Calculated properties

crystal & symmetry & case & theory & remark & result \\
\hline
NV$_2$ & P$\bar{3}$1m & vanadium-site tin & RPBE on r2SCAN geometries & not checked against measurements & solution energy (against bulk Sn and bulk V) 4.22 eV \\
fluorine interstitial defect in amorphous In-Ga-Zn oxide of metal composition In:Ga:Zn = 2:2:1 & - & at a site where it rests at charge -1 as a fluoride ion, with F bonded to Zn at 2.00 Å, In at 2.23 Å, In at 2.30 Å, Fermi level at the conduction band minimum, against ½F2 & HSE06 (relaxed in HSE06) & a learned potential made the glass; not checked against measurements; one site in one model & formation energy (charge -1) -3.89 eV \\
fluorinated monoclinic HfO2(-111), with 18.3 F per nm² & - & Mo atom (bonded to O and 4 Cl, and to F of the surface) of intact adsorbed MoOCl4, coverage 0.76 per nm² & HSE06 ΔSCF on r2SCAN+rVV10 geometries & its lab check passed, but had no case like this; the surface is metastable, as it has a lower form; its calibration, in a metal, may not carry over; functionals disagree widely; less sure for a transition metal in a compound & core-level Mo 3d5/2 binding energy (from the vacuum level of the adsorbate-free surface, calibrated to one measured line) 239.86 eV \\
uncovered (110) face of molybdenum & - & gain peak (mostly the symmetric C-H stretch of CH3 bonded to Ga) in the infrared difference spectrum (after less before, reacting groups only, field normal to the surface, 20 cm-1 line width) of the step GaMe3 → GaMe2* + Me*, 1.1 nm² cell & r2SCAN+rVV10 & not checked against measurements; the product may have lower forms & infrared intensity gained (per cell, as that of one line of the same height) 11 km/mol \\